Calculated properties

1. 3R-molybdenum(IV) selenide, atomically thin sheet, 3-layer-thick film: PET-OMat-S+D3(BJ) (machine-learned potential) energy of cleavage 0.58 J m⁻²
2. OsSbSe(100) slab (P21/c), t_film = 11.7 Å: PBEsol electron affinity χ 4.60 eV
3. cotunnite-type calcium dihydride, Y_Ca, 1 in every 8 substituted: optB86b-vdW (remark: doubtful: it includes the strain energy of another functional's geometry) substitution energy E_sub 0.67 eV
4. RuNiCu (I4mm), (110) surface, 5.5 Å film: PBE average nearest-neighbor distance 2.500 Å, film thickness (nucleus to nucleus) 3.608 Å, shortest interatomic distance d_min 2.475 Å
5. W4SeTe7 (Cm): rVV10 a-axis lattice constant 29.01 Å, lattice parameter b 3.565 Å, c-axis length 6.173 Å, cell angle beta (conventional cell) 102.3 deg
6. Li8S3Se (Pm-3m), neutral V_S, 48-atom supercell: LDA (VWN) calculated max. energy gap near EF 1.781 eV, calculated highest occupied to lowest unoccupied eigenvalue gap 0.994 eV
7. BInP2 (P-4m2), Sn_In, 1 in every 8 substituted: r2SCAN calculated highest occupied to lowest unoccupied eigenvalue gap 0.000 eV
8. InGaAl4N6 (Cm), neutral H interstitial, 36-atom cell, from the pure elements: PBEsol defect formation enthalpy ΔHf 2.17 eV
9. MgSiP2 (R-3m), (10-10) surface, 7.1 Å film: PBE (remark: doubtful) mean density of states in a window of roughly ±0.2 eV centred on EF 0.301 states/eV per atom
10. GaAl4P5 (gallium aluminum phosphide) (Cm), neutral Cu_i, 30-atom supercell: PBE (remark: doubtful) total spin magnetic moment of the cell 0.233 Bohr magnetons, highest spin moment of any atom 0.027 Bohr magnetons
11. Au2Br3Cl3Cs2(110) slab (Fmm2), t_film = 4.0 Å: PBE film thickness (nucleus to nucleus) 2.819 Å
12. Ge3Si2Sn(11-20) slab (P3m1), hydrogen-terminated film, 8.2 Å thick: PBE electron affinity χ 3.52 eV
13. Mo6IrAu intermetallic (Pm-3), Pt_Au, 1 in every 4 substituted: PBE substitution energy E_sub -1.13 eV
14. Cu2InGaO4 (copper indium gallium oxide) (Pmma): r2SCAN0 calculated max. energy gap near EF 2.895 eV, calculated highest occupied to lowest unoccupied eigenvalue gap 2.895 eV
15. MgCd2C3N6 (C2/m), (010) surface, 15.5 Å film: PBEsol E_surf 0.52 J m⁻²
16. HfTi3N4 (hafnium titanium nitride) (P4/mmm), (110) slab, t_film = 6.5 Å: PBE E_surf 1.24 J m⁻²
17. BiSbSeTe2 (C2/m): PBEsol+D3(BJ) ΔHf -0.26 eV atom⁻¹
18. ZnTiO2Cl2, sheet: HSE03 (remark: doubtful) electron affinity χ 5.06 eV
19. manganese selenophosphate (C2/m): LDA magnetic moment per atom 0.92 μB/atom
20. CGe2O2 (I-4m2), atomically thin sheet, thickness 1 layer: HSE06@PBE calculated min. direct gap 3.055 eV
21. GeSi2N4 (P21/m): PBE (remark: doubtful: it includes the strain energy of another functional's geometry) ΔHf -0.74 eV atom⁻¹
22. CdCl2-type CoCl2 (R-3m), sheet, 3 layers: HSE06 E_vac − E_VBM 8.05 eV
23. CdN2Si (R3m): PBEsol mean atomic volume 12.1 A^3/atom
24. Al3As2GaSb2 (Pm), neutral V_Sb (site 1 of 2), 32-atom supercell: r2SCAN total spin magnetic moment of the cell 0.999 Bohr magnetons, highest spin moment of any atom 0.207 Bohr magnetons